cubic perovskite CsCdF3 (Pm-3m), +3% biaxial strain in the (111) plane
functional: r2SCAN meta-GGA
volume: 19 Å³ per atom

TiO2 (No. 137)
functional: DFT-LDA
mean electron mass: 0.68 electron masses
measured: TiO2 (anatase, I41/amd): electron mass 1 m_e (single crystal)

ordered Zr0.75Hf0.25O2 (No. 123)
functional: DFT-LDA
energy of formation: -3.8 eV per atom

Ca3SiO (Imma), +1% biaxial strain in the (001) plane
functional: DFT (PBE)
energy relative to the unstrained cell: 1.566 meV/atom
mean in-plane stress, positive in tension: 1.277 GPa